Computed values

Calculations on MnTiSnO6 in P42nm with HSE yield a calculated smallest valence-to-conduction band separation at the same k-point of 2.52 eV and a calculated fundamental gap including spin–orbit effects of 2.52 eV.